Calculated properties

Bi12SnGa4Zn6Cs4 (I-43m, No. 217) by r2SCAN => theoretical density 7.39 g/cm3, energy above the convex hull of competing phases 0 meV per atom, E_coh per atom 2.18 eV per atom
BaV2O6 (C2/m) by r²SCAN+rVV10 => theoretical density 3.90 g/cm3, energy above the convex hull of competing phases 42 meV per atom, E_coh per atom 6.05 eV per atom
Sb5Te11 (R-3m, No. 166) by rev-vdW-DF2 => theoretical density 6.30 g/cm3, energy above the convex hull of competing phases 35 meV per atom, Fermi-level density of states 0.32 per eV per atom
BaC7 (Cmmm, No. 65) by r2SCAN => theoretical density 3.68 g/cm3, energy above the convex hull of competing phases 13 meV per atom, E_coh per atom 7.03 eV per atom, Fermi-level density of states 0.24 per eV per atom